{"formula": "tetragonal Pd8Al17Si4", "sg": "I41/a", "xc": "DFT-r2SCAN", "principal component of the electric field gradient at the silicon site [×10²¹ V/m²]": 2.25, "asymmetry parameter of the electric field gradient at Si": 0.23}